Simulation summary

r2SCAN+rVV10 predicts that cesium hexafluorozirconate (Fm-3m) has a formation enthalpy of -3.69 eV/atom.